Simulation summary

Task: estimate the PET-MAD-S 1.6 (machine-learned potential) result for intermetallic MoCrNi$_2$ (P4/mmm) (+2.4% equibiaxial strain in (001)).
Answer: energy relative to the unstrained structure 14.67 meV atom⁻¹ and mean in-plane normal stress in the tension-positive convention 7.345 GPa